DFT results

formula	space group	case	functional	distance between the Hf-O neighbours that the load stretches most (at 0% tensile strain) [Å]	distance between the Hf-O neighbours that the load stretches most (at 1% tensile strain) [Å]	distance between the Hf-O neighbours that the load stretches most (at 2.5% tensile strain) [Å]	distance between the Hf-O neighbours that the load stretches most (at 5% tensile strain) [Å]	distance between the Hf-O neighbours that the load stretches most (at 6.2% tensile strain) [Å]	distance between the Hf-O neighbours that the load stretches most (at 7.2% tensile strain) [Å]
HfO2	#14	baddeleyite-type, a < b < c setting, β = 100°, fully relaxed uniaxial tension in the [001] direction	r2SCAN meta-GGA	2.239	2.253	2.275	2.326	2.363	2.421